Calculated properties

[PBEsol] CoPd7As2 in I4/mmm: net spin moment = 0.00 μB per atom
[optB86b-vdW] YZn2AlSe5 in R3m: net spin moment = 0.00 μB per atom
[r2SCAN] Nb4Si3 in Pnma, #62: net spin moment = 0.00 μB per atom
[r2SCAN] VRu2B in P2_1/c, #14 (remark: the magnetic order is undecided): net spin moment = 0.00 μB per atom
[r2SCAN] BaSr5As3 in P1, #1 (remark: the magnetic order is undecided): net spin moment = 0.07 μB per atom
[r2SCAN] Na2SnOsO6 in P21/c: net spin moment = 0.20 μB per atom
[r2SCAN] MnZr3N5 in P1, #1: net spin moment = 0.00 μB per atom
[r2SCAN] Pa2Se3 in Pnma, #62: net spin moment = 0.00 μB per atom
[r2SCAN] Pd5Ag2Si3 in Pm, #6: net spin moment = 0.00 μB per atom
[r2SCAN+rVV10] TcClF3 in I4mm, #107: net spin moment = 0.00 μB per atom
[r2SCAN] Hg2SiSF6 in Fd-3m, #227: net spin moment = 0.00 μB per atom
[r2SCAN] ScIn3O6 in P-1, #2: net spin moment = 0.00 μB per atom
[r2SCAN+rVV10] LaAl3Te6 in I222, #23: net spin moment = 0.00 μB per atom
[r2SCAN+rVV10] Cu2ZnSnO4 in C2/m, #12: net spin moment = 0.00 μB per atom
[HSE06+D3] Y2FeS5 in P2_1/c, #14: net spin moment = 0.00 μB per atom
[r2SCAN+U] NiFe2SiO6 in P-3: net spin moment = 0.00 μB per atom